ωB97X-D3(BJ) gives gaseous YS (name: yttrium monosulfide) a Y-S distance of 2.256 Å.